Simulation summary

bare (100) face of TiN, bis(ethylcyclopentadienyl)ruthenium adsorbed on a full inhibitor layer of diethyl sulfide (bound by Et2S → C2H5S* + C2H5*; 2.2 per nm²), less one molecule per cell,, 10 Pa gas pressure, 1.78 nm² cell | transition-state theory on optB88-vdW//r2SCAN+rVV10 (remark: not checked against measurements; with estimated vibrations) | common logarithm of the fraction of sites occupied by the intact molecule at equilibrium at 250 °C, disregarding reactions: -2.3
amorphous MoO3 with 4.1 OH per nm² (a model of molybdenum's native oxide), carrying the product of MoOCl4 → MoOCl3* + Cl*, reaction MoOCl3* + H2 → MoHOCl2* + HCl, 1.46 nm² cell | HSE06-D3(BJ)//r2SCAN+rVV10 (remark: not checked against measurements; a higher saddle may lie on the way; a lower path may exist; one patch of a glass that a learned potential made; the precursor's own reaction is doubtful) | transition-state energy relative to the adsorbed state: 1.34 eV | E_TS − E(separated reactants): 1.30 eV